compound & space group & system & functional & average relaxation-induced bond strain with respect to the ideal as-cut geometry [%] & maximum internuclear distance across the wire [Å] \\
\hline
AlIr & Pm$\bar{3}$m, #221 & freestanding [100]-oriented nanowire, 1.85 nm in diameter,, 60 atoms per repeat, as Al30Ir30 & r2SCAN & -0.3 & 17.8 \\